Compound; Symmetry; observed; Functional; Remark; Result
LiBaVO4; C2/m; -; DFT-r2SCAN; -; theoretical energy gap 3.99 eV
Mg7Fe3O10; P4/mmm; -; r²SCAN+U; -; volume per atom 9.6 Å³/atom
YZrPt2; Pmn21, #31; -; DFT-r2SCAN; -; volume per atom 20.6 Å³/atom
Cs3KHgSe3; P31c; -; r²SCAN+rVV10; -; magnetic moment per atom 0.00 μ_B/atom
Ta3Ir3Ge2C; P63/mcm; -; DFT-r2SCAN; -; "mass per unit volume 16.20 g cm⁻³; decomposition energy (negative if stable) 323 meV/atom; cohesive energy per atom 7.09 eV atom⁻¹; DOS at EF 0.55 per eV per atom"
Be2(BF4)F3; C2; -; evGW0 from r²SCAN; -; Eg^dir (evGW₀) 14.69 eV
Ti4TcPtB2; I4/mcm; -; DFT-r2SCAN; -; magnetic moment per atom 0.00 μ_B/atom
Hf2WOs3; P63/mmc; -; DFT-PBE; -; "mass per unit volume 17.87 g cm⁻³; cohesive energy per atom 8.11 eV atom⁻¹; DOS at EF 1.01 per eV per atom"
NaTaWS4; Pmma, #51; -; DFT-r2SCAN; -; magnetic moment per atom 0.00 μ_B/atom
MnCr2O2F4; P42/mnm, #136; -; a learned potential, on a structure that the potential relaxed and DFT didn't; -; "equilibrium volume V0 from ML force field relaxation only (no DFT relaxation) 11.15 Å³/atom; formation energy from a machine-learning potential on its own relaxed structure without DFT relaxation -2.627 eV atom⁻¹; machine-learned force field energy above the hull of competing phases (MLFF-optimised geometry, not optimised by DFT) 101 meV/atom"
RbKHgTe2; I-4m2, #119; -; HSEsol; -; theoretical energy gap 0.38 eV
Hf4ZrTe2S8; P3m1; -; DFT-r2SCAN; -; volume per atom 25.3 Å³/atom
Pr2BeSb4; P-4m2, #115; -; r²SCAN+rVV10; -; volume per atom 26.5 Å³/atom
KZnCrO3; R3m; -; DFT-r2SCAN; the magnetic order is undecided; magnetic moment per atom 0.50 μ_B/atom
Ni7B2C; Cmc21; -; DFT-r2SCAN; -; formation energy -0.12 eV atom⁻¹
V3NF3; P-4m2, #115; -; r²SCAN+U; -; "largest atom-resolved magnetic moment 2.20 μB; magnetization 0.00 T; energy of the lowest non-ferromagnetic order relative to the ferromagnetic state -239.4 meV per magnetic atom"
Mn2MoO5; I41/amd, #141; -; DFT-r2SCAN; -; formation energy -2.00 eV atom⁻¹
RbCuCoF7; Pc; -; r²SCAN+U; -; magnetic moment per atom 0.00 μ_B/atom
MgZrF6; Fm-3m; -; DFT-r2SCAN; -; formation energy -3.99 eV atom⁻¹
CdSO4; I41/a; CdSO4 (Pmn21): density = 4.69 g/cm³ (293 K); DFT-r2SCAN; -; "mass per unit volume 5.17 g cm⁻³; decomposition energy (negative if stable) 45 meV/atom; cohesive energy per atom 4.05 eV atom⁻¹"
matlockite-type strontium fluoroiodide; -; -; DFT-HSE06; -; magnetic moment per atom 0.00 μ_B/atom
europium orthoborate; P21, #4; -; DFT-r2SCAN; -; "mass per unit volume 6.31 g cm⁻³; decomposition energy (negative if stable) 88 meV/atom; cohesive energy per atom 6.32 eV atom⁻¹"
SrTm4C2O3; R-3m, #166; -; DFT-r2SCAN; -; "mass per unit volume 9.35 g cm⁻³; decomposition energy (negative if stable) 32 meV/atom"
AgHg2AuO4; P-1; -; vdW-DF3-opt2; -; magnetic moment per atom 0.00 μ_B/atom
Li3Mg2IrO6; C2/m, #12; -; DFT-r2SCAN; -; formation energy -2.08 eV atom⁻¹
Al(SeO3)Br·6H2O; R3, #146; -; DFT-r2SCAN; -; volume per atom 9.8 Å³/atom
CePd6Sb; Fm-3m; -; DFT-r2SCAN; -; volume per atom 16.9 Å³/atom
Cs2Tl5SbF10; P4mm, #99; -; r²SCAN+rVV10; -; magnetic moment per atom 0.00 μ_B/atom
LiGe; P4/mmm, #123; LiGe (I41/a): density = 3.75 g/cm³; DFT-r2SCAN; -; "mass per unit volume 4.27 g cm⁻³; decomposition energy (negative if stable) 47 meV/atom; cohesive energy per atom 2.98 eV atom⁻¹; DOS at EF 0.27 per eV per atom"
PbCoF6; C2/m; -; r²SCAN+U; -; theoretical minimum direct band gap 1.08 eV
Na3VNF5; P-1, #2; -; r²SCAN+U; -; formation energy -2.65 eV atom⁻¹
(PCl4)(ICl2); P-421m, #113; -; DFT-HSE06; -; theoretical energy gap 3.26 eV